Simulation summary

[RPBE] NiAl (Pm-3m, cubic), under uniaxial strain perpendicular to (111), in-plane lattice parameters fixed (remark: not checked against measurements; in r2SCAN an instability sets in before the peak): ideal strength with lateral strains fixed at zero (first peak in true stress) = 23.6 GPa, engineering strain corresponding to the ideal tensile strength = 27 %
[PBEsol ΔSCF on r2SCAN+rVV10 geometries] clean (110) surface of RuAl, surface Ru atom (bonded to 6 Al and 4 Ru, and to Cl of the adsorbate; level with the adsorbate-free surface's top heavy atom; one of 3 alike) beside reacted SiCl4 (split into Cl2Si (on Ru) and 2 × Cl (on Al and Ru)), adsorption density 1.00 nm⁻² (remark: its lab check passed, but had no case like this; other products may be lower): Ru 3d5/2 binding energy shift relative to the substrate peak = -0.02 eV
[HISS] monoclinic HfO2 (P21/c, monoclinic), nitrogen interstitial (N(i)), spin state with total moment 0 μB for defect charge -1 and 1 μB for defect charge -2 (remark: a lower electronic state was found; one charge is never the lowest (negative U); the carrier changes its orbital on the way; one vibration describes it poorly; the host also self-traps holes; from an extrapolated curve; such barriers missed their lab check, and real ones can be far lower): E_b (Marcus), hole capture, q = -2 = 0.12 eV
[PBEsol on r2SCAN+rVV10 geometries] periodic (001) heterostructure of rutile-structured TiO2 and ZrO2, 7 and 1 cation planes in turn, stress-free, space group Pmna, the ideal rutile cell's axes a ≤ b (remark: not checked against measurements): mean Born effective charge Z*_aa of O = -3.00 e, mean Born effective charge Z*_bb of O = -3.00 e, mean Z*_cc(O) = -3.66 e